Simulation summary

GGA-PBEsol gives Mn3CoCu2Al6 in P4/mmm a DOS within ~0.4 eV of EF of 0.485 states/eV per atom, a spin polarization P close to the Fermi level of -23.67 % and a largest atomic spin magnetic moment of 2.037 μ_B.
r²SCAN gives O₈SiSn₃ in No. 12 ((001)-plane biaxial strain: -1%) a unit-cell edge length a of 9.027 Å, a b-axis length of 6.104 Å, a c-axis lattice parameter of 4.721 Å, a mass per unit volume of 6.539 g/cm3, a mean nearest-neighbour distance of 1.894 Å and a shortest Sn–neighbor distance in the first coordination shell of 1.998 Å.
EAM (force field) predicts that copper in No. 225 ((110)-plane biaxial strain: +1.5%) has a strain energy Es of 4.200 meV/atom and an average in-plane stress (σxx + σyy)/2 (tensile > 0) of 3.689 GPa.
PBE+rVV10L gives CoSe in P63/mmc (+1.5% uniaxial strain along [0001], other dimensions held) (remark: doubtful) an avg. Fermi velocity vF of 3.094 10⁵ m/s.